First-principles data

At the ωB97M-V//r2SCAN+rVV10 level, the reaction Al(NMe2)2* + F* → Al vacancy + AlF(NMe2)2(g) at a top Al atom (originally bonded to 5 F) on α-AlF3(01-12) at its fivefold site (1.92 nm² cell) (remark: not checked against measurements; a state may be metastable) shows a ΔE_des of the etch product of 4.61 eV.
At the RPBE//r2SCAN+rVV10 level, the reaction Hf(acac)3* + Cl* → Hf vacancy + HfCl(acac)3(g) at a top Hf atom (originally bonded to 4 O and 3 Cl) on chlorine-terminated m-HfO₂(1̄11) with a Cl surface density of 9.2 nm⁻² (surface unit cell of 1.31 nm²) (remark: not checked against measurements; a state may be metastable; crowded by its periodic images; includes the strain of a crowded layer; may include a rearrangement of the surface) shows a ΔE_des of the etch product of -0.53 eV.